Formula  Symmetry  Functional  Bulk modulus K [GPa]
Ag₃Al₅  C2/m  DFT (r2SCAN)  98